First-principles data

r2SCAN+rVV10 with HSE06 band edges predicts that a v_Na center in Na4HgP2 (R-3m) (6c (0, 0, 0.4)) (remark: further charges may be stable) has a number of unpaired spins in charge state 0 of 1 and a number of unpaired spins in charge state -1 of 0.00. r2SCAN with HSE06 band edges gives a v_Mg center in Li2Mg2(SO4)3 (Pbcn) a number of unpaired spins in charge state -1 of 1 and a number of unpaired spins in charge state -2 of 0.00. r2SCAN with HSE06 band edges gives a v_O center in Li3Zn2SbO6 (C2/m) (4i site at (0.26, 0, 0.73)) (remark: further charges may be stable) a number of unpaired spins in charge state +2 of 0.00, a number of unpaired spins in charge state +1 of 1 and a number of unpaired spins in charge state 0 of 0.00. r2SCAN with HSE06 band edges gives a S_i center in wurtzite ZnS a number of unpaired spins in charge state +2 of 0.00, a number of unpaired spins in charge state +1 of 1, a number of unpaired spins in charge state 0 of 0.00 and a number of unpaired spins in charge state -2 of 0.00. r2SCAN with HSE06 band edges gives N on O's site in BiScO4 (Cmmm) (site 4j at 0 0.2 0.5) a number of unpaired spins in charge state +1 of 0.00 and a number of unpaired spins in charge state 0 of 1. r2SCAN+rVV10 with HSE06 band edges predicts that an In_Sn center in CaSn2F6 (P-1) (2i site at (0.49, 0.24, 0.13)) has a number of unpaired spins in charge state +1 of 0.00, a number of unpaired spins in charge state 0 of 1 and a number of unpaired spins in charge state -1 of 0.00. r2SCAN+rVV10 with HSE06 band edges predicts that a Fe_Mg center in MgHgCd2Se4 (I-42m) has a number of unpaired spins in charge state +1 of 5 and a number of unpaired spins in charge state 0 of 4. r2SCAN with HSE06 band edges predicts that K on Ba's site in BaMgO2 (P4/nmm) (remark: further charges may be stable) has a number of unpaired spins in charge state 0 of 1 and a number of unpaired spins in charge state -1 of 0.00. r2SCAN with HSE06 band edges gives an O_i center in Bi6SeO12 (R-3) (remark: further charges may be stable) a number of unpaired spins in charge state +2 of 0.00, a number of unpaired spins in charge state 0 of 0.00, a number of unpaired spins in charge state -1 of 1 and a number of unpaired spins in charge state -2 of 0.00. r2SCAN with HSE06 band edges gives a Ca_i center in CaTa2O(P4O13)(P2O7) (C2/m) (remark: further charges may be stable) a number of unpaired spins in charge state +2 of 0.00 and a number of unpaired spins in charge state +1 of 1. r2SCAN with HSE06 band edges predicts that a v_O center in LiTaO3 (Pnma) (4c (0.39, 0.25, 0.69)) (remark: further charges may be stable) has a number of unpaired spins in charge state +2 of 0.00, a number of unpaired spins in charge state +1 of 1 and a number of unpaired spins in charge state 0 of 0.00. r2SCAN+rVV10 with HSE06 band edges predicts that a Ge_As center in As2SO6 (P21212) has a number of unpaired spins in charge state +1 of 0.00, a number of unpaired spins in charge state 0 of 1 and a number of unpaired spins in charge state -1 of 0.00. r2SCAN with HSE06 band edges gives C on O's site in Nb2P4O15 (P21) (site 2a at 0.48 0.77 0.72) (remark: further charges may be stable) a number of unpaired spins in charge state +2 of 0.00, a number of unpaired spins in charge state +1 of 1 and a number of unpaired spins in charge state 0 of 0.00. r2SCAN with HSE06 band edges gives a Cu_Bi center in Bi2CuSbO6 (P21/c) (remark: further charges may be stable) a number of unpaired spins in charge state 0 of 0.00, a number of unpaired spins in charge state -1 of 1, a number of unpaired spins in charge state -2 of 0.00 and a number of unpaired spins in charge state -4 of 0.00. r2SCAN with HSE06 band edges gives a N_Se center in CaGa2Se4 (Fddd) (Wyckoff position 32h (0.0, 0.09, 0.25)) (remark: further charges may be stable) a number of unpaired spins in charge state 0 of 1 and a number of unpaired spins in charge state -1 of 0.00. r2SCAN with HSE06 band edges predicts that Ca vacancy in Ca4TiN4 (P-1) (site 2i at 0.26 0.77 0.52) has a number of unpaired spins in charge state -1 of 1 and a number of unpaired spins in charge state -2 of 0.00. r2SCAN with HSE06 band edges gives a W_Nb center in R-Nb2O5 (remark: further charges may be stable) a number of unpaired spins in charge state +1 of 0.00 and a number of unpaired spins in charge state 0 of 1. r2SCAN+rVV10 with HSE06 band edges predicts that a Mg_Al center in CdAlSbS (R3m) has a number of unpaired spins in charge state 0 of 1 and a number of unpaired spins in charge state -1 of 0.00. r2SCAN with HSE06 band edges gives O on S's site in rock-salt MgS (Fm-3m) a number of unpaired spins in charge state +1 of 1 and a number of unpaired spins in charge state 0 of 0.00. r2SCAN with HSE06 band edges gives a v_Al center in chalcopyrite GaAlAs2 (remark: further charges may be stable) a number of unpaired spins in charge state +1 of 0.00, a number of unpaired spins in charge state -1 of 2, a number of unpaired spins in charge state -2 of 1 and a number of unpaired spins in charge state -3 of 0.00. r2SCAN with HSE06 band edges predicts that a Li_Mg center in Ca2MgO3 (P-3m1) (remark: further charges may be stable) has a number of unpaired spins in charge state 0 of 1 and a number of unpaired spins in charge state -1 of 0.00. r2SCAN with HSE06 band edges predicts that a N_O center in Ba5Bi2O10 (Cc) (on the 4a site, fractional coordinates 0.32, 0.07, 0.13) has a number of unpaired spins in charge state +1 of 0.00, a number of unpaired spins in charge state 0 of 1 and a number of unpaired spins in charge state -1 of 0.00. r2SCAN+rVV10 with HSE06 band edges predicts that a Co_As center in As2Se2S (C2/m) (4i site at (0.29, 0, 0.87)) (remark: further charges may be stable) has a number of unpaired spins in charge state 0 of 0.00, a number of unpaired spins in charge state -1 of 3, a number of unpaired spins in charge state -3 of 3 and a number of unpaired spins in charge state -4 of 0.00. r2SCAN with HSE06 band edges gives O vacancy in BaLa2O4 (Pnma) (site 4c at 0.49 0.25 0.28) (remark: further charges may be stable) a number of unpaired spins in charge state +2 of 0.00, a number of unpaired spins in charge state +1 of 1 and a number of unpaired spins in charge state 0 of 0.00. r2SCAN with HSE06 band edges predicts that a v_Ba center in NaBa4Sb3O12 (Im-3m) has a number of unpaired spins in charge state +2 of 0.00, a number of unpaired spins in charge state -1 of 1 and a number of unpaired spins in charge state -2 of 0.00. r2SCAN with HSE06 band edges gives an O_i center in Tm3B5O12 (Pmna) a number of unpaired spins in charge state +2 of 0.00, a number of unpaired spins in charge state +1 of 1, a number of unpaired spins in charge state 0 of 0.00, a number of unpaired spins in charge state -1 of 1 and a number of unpaired spins in charge state -2 of 0.00. r2SCAN with HSE06 band edges predicts that an As_i center in C (Fd-3m) has a number of unpaired spins in charge state +2 of 1. r2SCAN+rVV10 with HSE06 band edges predicts that N on O's site in C10H8Cl4O6Pb (C2/c) (site 8f at 0.12 0.09 0.71) has a number of unpaired spins in charge state +1 of 0.00, a number of unpaired spins in charge state 0 of 1 and a number of unpaired spins in charge state -1 of 0.00. r2SCAN with HSE06 band edges gives interstitial O in Al4GeO8 (C2/m) a number of unpaired spins in charge state +1 of 1, a number of unpaired spins in charge state 0 of 0.00, a number of unpaired spins in charge state -1 of 1 and a number of unpaired spins in charge state -2 of 0.00. r2SCAN with HSE06 band edges gives an In_i center in Ca3InP3 (Pnma) a number of unpaired spins in charge state +3 of 0.00, a number of unpaired spins in charge state +2 of 1, a number of unpaired spins in charge state 0 of 1, a number of unpaired spins in charge state -1 of 0.00, a number of unpaired spins in charge state -2 of 1 and a number of unpaired spins in charge state -3 of 0.00. r2SCAN+rVV10 with HSE06 band edges gives a Zr_Y center in BaY2Te4 (Pnma) (4c (0.08, 0.25, 0.9)) (remark: further charges may be stable) a number of unpaired spins in charge state +1 of 0.00 and a number of unpaired spins in charge state 0 of 1. r2SCAN+rVV10 with HSE06 band edges predicts that a La_i center in La3Au3Bi4 (I-43d) has a number of unpaired spins in charge state +4 of 1 and a number of unpaired spins in charge state +2 of 1.